Q: What does r2SCAN meta-GGA give for an In–Ti defect pair (In_Ga–Ti_Ga) in monoclinic gallium oxide (charge +1, on the Ga site with 6 O at 1.94 to 2.07 Å) (remark: such values missed their lab check, which had only other elements)?
A: The initial-state Ga 2p binding-energy shift from the perfect crystal (one atom 3.0 Å from the defect's centre) is 0.55 eV, the initial-state Ga 2p binding-energy shift from the perfect crystal (one atom 4.1 Å from the defect's centre) is 0.35 eV, the initial-state Ga 2p binding-energy shift from the perfect crystal (one atom 4.2 Å from the defect's centre) is 0.28 eV, the initial-state Ga 2p binding-energy shift from the perfect crystal (one atom 4.3 Å from the defect's centre, the lower in value of 2 sorts there) is 0.46 eV, the initial-state Ga 2p binding-energy shift from the perfect crystal (one atom 4.3 Å from the defect's centre, the higher in value of 2 sorts there) is 0.54 eV and the initial-state Ga 2p binding-energy shift from the perfect crystal (one atom 4.6 Å from the defect's centre, the lower in value of 2 sorts there) is 0.20 eV.

Task: estimate the ωB97X-D3(BJ) result for the gas-phase abstraction reaction of CrO₂Cl₂ with SiH₃ to give CrO₂Cl and SiH₃Cl.
Answer: reaction entropy at 298 K and 1 bar 23.9 J/(mol K) and zero-point contribution to the reaction enthalpy 5.3 kJ/mol

Task: estimate the r2SCAN with HSE06 band edges + a hydrogenic model with r2SCAN's band mass result for Al-site Be (Be_Al) in Al₈SbAs₇ in F-43m, #216 (an ordered alloy, on the 16e site with 3 As + 1 Sb neighbours at a mean 2.49 Å) (remark: this method missed its lab check).
Answer: transition level above valence band (0/-1) 0.08 eV and transition level below conduction band (0/-1) 1.57 eV

Task: estimate the r2SCAN+rVV10 result for a Cl atom (bonded to Hf, and to Si of the surface; Cl-Hf 2.65 Å, Cl-surface Si 2.21 Å) of intact adsorbed HfCp2Cl2 on dehydrated a-SiO₂ surface carrying free OH groups (1.4 per nm²) alongside strained, exposed Si atoms (coverage 0.69 per nm²) (remark: one small patch, and a learned potential made the glass; the surface is metastable, as it has a lower form).
Answer: height above the adsorbate-free surface's top heavy atom 0.6 Å

Q: What does r2SCAN+rVV10 give for a Si-centred dangling bond with O₂Si back-bonds near the interface of SiO₂ grown on Si(110) (1.4 Å into the amorphous SiO2 from interface 1, total charge 0, reaction: Si-Cl + H2O → Si-OH + HCl) (remark: one path at one site in one model; not checked against measurements)?
A: The reaction energy (final less initial state) is -0.03 eV.

Task: estimate the r2SCAN molecular dynamics result for one impact of a neutral 25 eV Ar atom on bare monoclinic HfO2(-111) (incident at 75° from the normal, on a line that passes 1.67 Å from Hf 0.9 Å below the top and 1.94 Å from O 0.4 Å below the top, slab at 0 K, depths below the host's highest atom, negative above it) (remark: one trajectory, not a mean).
Answer: distance from the projectile to its nearest atom (at 36.6 fs) 2.90 Å, distance from the projectile to its nearest atom (at 42.6 fs) 3.07 Å, distance from the projectile to its nearest atom (at 78.1 fs) 2.31 Å, distance from the projectile to its nearest atom (at 85.5 fs) 2.10 Å, distance from the projectile to its nearest atom (at 103.1 fs) 2.40 Å and distance from the projectile to its nearest atom (at 133.8 fs) 3.60 Å

Task: estimate the LAK on r2SCAN geometries result for an In atom (bonded to 6 O; to 4 O without the defect; 3.95 Å from the defect) at an O vacancy (charge 0; the missing O was bonded to 3 In; nearest metals In at 1.7 Å, In at 2.1 Å, In at 3.4 Å, In at 3.6 Å and In at 3.8 Å) in non-crystalline In-Zn oxide of metal composition In:Zn = 2:1 (remark: such values missed their lab check, which had only other elements; a learned potential made the glass; it may ionize in a larger cell).
Answer: quadrupole coupling C_Q of ¹¹⁵In 250 MHz

Task: estimate the HSE06 hybrid DFT result for Mo on Zr's site in monoclinic ZrO2 in P21/c (charge 0, spin 1, about C1 symmetry, nucleus: O with 1 Mo at 2.16 Å and 3 Zr at 2.16 to 2.27 Å, 2.16 Å from the atom with the most spin).
Answer: isotropic ¹⁷O hyperfine coupling a 0.13 MHz, axial ¹⁷O hyperfine coupling b (A∥ = a + 2b) 2.04 MHz, quadrupole coupling eQVzz/h of ¹⁷O -1.95 MHz, field-gradient asymmetry η 0.44, net spin on the atom (in its Voronoi cell) 0.046 electrons and net p spin on the atom (in its PAW sphere) 0.013 electrons

Q: What does RPBE on rescaled rev-vdW-DF2 geometries give for inward diffusion of S at the Si-terminated C49-TiSi2(021) surface (axes a < c < b, 1.2 S atoms/nm², from its most stable site up to 2.37 Å deep to that 2.37 to 4.73 Å deep) (remark: not checked against measurements; the real surface would probably be partly covered by its own adatoms; a host atom moved far off its site; metastable, as a structure with a displaced host atom lies over 1 eV lower)?
A: The overall barrier (without zero-point energy) is 2.76 eV.

Task: estimate the HSE06 ΔSCF on r2SCAN+rVV10 geometries result for a C atom (bonded to 3 H and N; one of 2 alike) of intact adsorbed HNMe2 on bare Si₀.₅Ge₀.₅(100) in the p(2×2) buckled-dimer reconstruction (coverage 0.82 per nm²) (remark: one random arrangement of the alloy).
Answer: core-level C 1s binding energy (from the vacuum level of the adsorbate-free surface, calibrated to one measured line) 291.35 eV

Task: estimate the r2SCAN+rVV10 result for diamond(111), with one H on each top C atom, after replacing 4.6 H per nm² by F (0.88 nm² cell) (remark: this method missed its lab check on level shifts).
Answer: shift of the vacuum level from the unmodified surface (against the potential deep in the slab) 1.31 eV

Task: estimate the RPBE on r2SCAN geometries result for Al-site In (In_Al) in Ti₂AlN in P6₃/mmc, #194 (remark: not checked against measurements).
Answer: solution energy (against bulk In and bulk Al) 0.56 eV

Task: estimate the rev-vdW-DF2 result for the reaction Ru(dmbd)(CO)3* → Ru(CO)3* + dmbd* on Ru(0001) precovered with 7.5 NH per nm² (1.59 nm² cell, dmbd: 2,3-dimethylbutadiene) (remark: this method missed its lab check on clean surfaces' barriers; the layer has a lower arrangement that the search missed; a lower path may have been missed; only an estimate, as no saddle converged).
Answer: energy of the transition state relative to the gas-phase reactant -1.68 eV

Task: estimate the HSE06 hybrid DFT result for an As dangling bond (backed by one As, one Ga and one In) with added OH near the interface of Al2O3 on As-terminated In0.5Ga0.5As(001) (1.3 Å into the In0.5Ga0.5As from interface 2, the lower As-terminated (001) face of In0.5Ga0.5As against Al2O3) (remark: one site in one model; the site was built around H, so may be tight; a lower structure may be missing; the passivant doesn't stay bonded at the defect; the defect moves or rebonds away from this site; its depth differs with its charge; not checked against measurements).
Answer: passivation reaction energy (negative if exothermic) exchanging atoms with O2 molecules and H2 molecules (Fermi level at mid-gap of In0.5Ga0.5As) -2.75 eV and passivation reaction energy (negative if exothermic) from H2O, releasing 1/2 H2 (Fermi level at mid-gap of In0.5Ga0.5As) -0.13 eV

Task: estimate the r2SCAN+rVV10 result for a Cl atom (bonded to 2 Ir of the surface) of reacted SiMe2Cl2 (split into C2H6ClSi (on Ir and O) and Cl (on Ir)) on Ir(111)-(2×2) with 0.25 ML of O in fcc sites (coverage 0.98 per nm²) (remark: other products may be lower).
Answer: shortest bond length Cl-Ir (to the surface) 2.44 Å, longest bond length Cl-Ir (to the surface) 2.45 Å and height above the adsorbate-free surface's top heavy atom 0.8 Å

Q: What does harmonic transition-state theory on rev-vdW-DF2 give for the reaction SiH3N(CH3)2* → N(CH3)2* + SiH3* on Si-terminated CoSi2(111) precovered with 3.4 acac per nm² (1.49 nm² cell, acac: acetylacetonate) (remark: this method missed its lab check on clean surfaces' barriers; the surface itself rearranges; the layer rearranges into a lower form than its reference; an adsorbed state may be short-lived; it may split as it lands; the layer has a lower arrangement that the search missed; counts from the reactant's rearranged layer; the top may be too high, as its layer is in a higher form than the reactant's; may be too fast, as any rise to the separated fragments isn't counted)?
A: The log10 of the forward rate constant in s⁻¹ (200 °C) is -8.1, the log10 of the forward rate constant in s⁻¹ (300 °C) is -5.1 and the log10 of the forward rate constant in s⁻¹ (400 °C) is -3.0.

Task: estimate the rev-vdW-DF2 on r2SCAN+rVV10 geometries result for the reaction Zn-O + HBr → Zn-Br + H-O of one molecule with one Zn-O bond in amorphous InGaZnO4 (at one 1.92 Å bond picked for a low transition state, with the attacked Zn bonded to 4 O, and the leaving O to 2 Ga and 1 Zn at angles of 122° and 123° to the bond) (remark: the same calculation in r2SCAN+rVV10 missed its lab check on reaction energies; a learned potential made the glass; other bonds change too; the search is unsure in glasses with a metal; the molecule falls apart with no barrier; the attacked bond doesn't fully break; includes a lasting rearrangement of the glass).
Answer: reaction energy (from the free gas and the empty glass, negative if favourable) 0.01 eV

Q: What does r2SCAN meta-GGA give for a free-standing 1.39 nm thick (111) film of TiAl in P4/mmm (indices of the four-atom cell, 6 atomic layers, 300 K, current along [1-10]) (remark: not checked against measurements; a lower magnetic state may have been missed; magnetic here, unlike the bulk, perhaps spuriously)?
A: The ballistic conductance per width (Fermi level shifted by -0.2 eV) is 9.82 G₀/nm, the ballistic conductance per width (Fermi level shifted by -0.1 eV) is 9.08 G₀/nm, the ballistic conductance per width (Fermi level shifted by +0.1 eV) is 9.08 G₀/nm and the ballistic conductance per width (Fermi level shifted by +0.2 eV) is 8.52 G₀/nm.

Task: estimate the r2SCAN+rVV10 result for MgBr₂ on HfSe₂, parallel, AbC CaB stacking (sites lettered from the bottom, anions in capitals, strained to a common lattice) (remark: not checked against measurements).
Answer: energy relative to AbC AbC stacking 61.52 meV per unit cell, interlayer spacing between the facing atomic planes 3.831 Å and electrostatic potential step (vacuum above minus below) 84.2 mV

Q: What does r2SCAN+rVV10 give for polar Pca2₁ HfO₂ with cation-site fractions of 6.25% Sr and 12.5% Nb (stress-free, one quasi-random Hf26Nb4Sr2O64 cell)?
A: The effective coordination number of Nb is 6.2, the mean bond length of Nb is 2.036 Å, the effective coordination number of Hf is 6.6, the mean bond length of Hf is 2.128 Å, the effective coordination number of Sr is 6.9 and the mean bond length of Sr is 2.387 Å.

Task: estimate the HSE06 hybrid DFT result for a Cd–vacancy defect pair (Cd_Ga–v_P) in 3C-gallium phosphide (charge +1, spin 1/2, about Cs symmetry, nucleus: Ga with 3 P at 2.31 to 2.32 Å, 4.3 Å from the atom with the most spin) (remark: this charge is never the stable one).
Answer: net spin on the atom (in its Voronoi cell) 0.149 electrons, net s spin on the atom (in its PAW sphere) 0.003 electrons, net p spin on the atom (in its PAW sphere) 0.059 electrons and net d spin on the atom (in its PAW sphere) 0.002 electrons

Task: estimate the PBE0-D3(BJ)//ωB97X-D3(BJ) result for the reactant complex of the gas-phase protolysis MoH2Cp2 + CH3CH(CH3)OH → MoH(CH3CH(CH3)O)Cp2 + H2 (singlet) (remark: not checked against measurements).
Answer: enthalpy at 298 K relative to the separated reactants -31.6 kJ/mol

Task: estimate the r2SCAN on HSE06 geometries result for an Al–Au defect pair (Al_Si–Au_Si) in c-silicon (charge 0, spin 1, about C3v symmetry, nucleus: Si with 4 Si at 2.34 to 2.36 Å, 3.91 Å from the atom with the most spin, mean of 6 alike) (remark: the ground state is unsure).
Answer: net spin on the atom (in its Voronoi cell) 0.033 electrons

Q: What does HSE06 on r2SCAN geometries give for an O atom (bonded to 2 Ga and 2 Zn; 2.62 Å from the defect) at an O vacancy holding one H (charge +1; as H on metal; the missing O was bonded to 1 Ga and 3 Zn; nearest metals Ga at 1.8 Å, Zn at 2.0 Å, Zn at 2.3 Å, Zn at 2.8 Å and Ga at 3.4 Å) in amorphous In-Ga-Zn-O (In:Ga:Zn = 1:3:6) (remark: such values missed their lab check; a learned potential made the glass)?
A: The quadrupole coupling C_Q of ¹⁷O is -2.51 MHz.

Q: What does r2SCAN ΔSCF on r2SCAN+rVV10 geometries give for a C atom (bonded to 3 H and N, and to W of the surface) of intact adsorbed Ta(NMe2)5 on bare W(110) (coverage 0.88 per nm²) (remark: its lab check passed, but had no case like this; partly dissociated, with a bond stretched by over 18%; at best metastable, as a reacted form is lower)?
A: The core-level C 1s binding energy (from the Fermi level, calibrated to one measured line) is 285.28 eV.

Q: What does HSE06 hybrid DFT give for a near-interface oxygen vacancy at Al₂O₃/4H-SiC(0001) (0.8 Å into the amorphous Al2O3 from interface 1, the Si face, (0001), of 4H-SiC against Al2O3) (remark: one site in one model; shallow levels aren't counted; includes a wider rearrangement of the stack; a lower structure may be missing)?
A: The stable charge with the Fermi level at the VBM of 4H-SiC is 2 e and the stable charge with the Fermi level at the CBM of 4H-SiC is 0.00 e.

Task: estimate the ωB97X-D3(BJ) result for the gas-phase ligand-exchange reaction GaF₃ + SiH₂I₂ → GaF₂I + SiH₂FI.
Answer: Ga-I distance (new bond in the first product) 2.41 Å, Ga-I Mayer bond order (new bond in the first product) 1.22, Hirshfeld charge on the Ga in the first product 0.63 e, Si-F distance (new bond in the second product) 1.60 Å, Si-F Mayer bond order (new bond in the second product) 1.11 and Hirshfeld charge on the Si in the second product 0.39 e

Task: estimate the DD-RSH-CAM result for F on P's site in InAl3P4 in P-43m (an ordered alloy) (remark: a further charge may be stable).
Answer: highest stable charge 2 e and lowest stable charge 0.00 e

Q: What does r2SCAN+rVV10//rev-vdW-DF2 give for H₂O₂* on O-precovered Rh(111), 11.9 O nm⁻² (1.01 nm² cell) (remark: the same calculation in rev-vdW-DF2 missed its lab check on clean surfaces; an adsorbed state may be short-lived; the slab's lower magnetic state isn't used)?
A: The change in adsorption energy from the clean surface (positive if weaker) is -0.11 eV.

Task: estimate the HSE06 on r2SCAN geometries result for an In atom (bonded to 6 O at 2.07 to 2.43 Å) in amorphous In-Ga-Zn-O (In:Ga:Zn = 3:2:1) (defect-free, quenched sample 8) (remark: such values missed their lab check, which had only other elements; a learned potential made the glass).
Answer: quadrupole coupling C_Q of ¹¹⁵In 199 MHz

Task: estimate the r2SCAN meta-GGA result for a Ga atom (bonded to 5 O at 1.91 to 1.95 Å) in amorphous In-Ga-Zn-O (In:Ga:Zn = 2:3:1) (defect-free, quenched sample 5) (remark: such values missed their lab check; a learned potential made the glass).
Answer: quadrupole coupling C_Q of ⁷¹Ga 11.2 MHz and field-gradient asymmetry η 0.89

Q: What does r2SCAN meta-GGA give for a Ga atom (bonded to 5 O; to 4 O without the defect; 3.89 Å from the defect) at an O vacancy holding two H (charge +2; as one H on metal and a hydroxyl; the missing O was bonded to 2 Ga and 1 Zn; nearest metals Ga at 1.9 Å, Ga at 1.9 Å, Ga at 3.5 Å, Zn at 3.8 Å and Ga at 3.8 Å) in non-crystalline Ga-Zn oxide of metal composition Ga:Zn = 1:1 (remark: not checked against measurements; a learned potential made the glass; includes a lasting rearrangement of the glass; without the cell's charged background, about 0.2 eV higher per unit of positive charge; with the core hole its sign may differ)?
A: The initial-state Ga 1s binding-energy shift (relative to its element's mean in the defect-free film) is 0.10 eV and the initial-state Ga 1s binding-energy shift (relative to the same atom without the defect) is 0.06 eV.